{"compound": "Cu₈Rh", "space_group": "I4/mmm, no. 139", "system": "(110) face, 21.5-Å-thick slab", "method": "r2SCAN+D3(BJ)-ATM", "near-Fermi-level density of states (DOS, window half-width ≈ 0.2 eV) [states/eV per atom]": 0.430}
{"compound": "La₄SrTe₅", "space_group": "I4/mmm, no. 139", "method": "BEEF-vdW", "near-Fermi-level density of states (DOS, window half-width ≈ 0.2 eV) [states/eV per atom]": 0.752}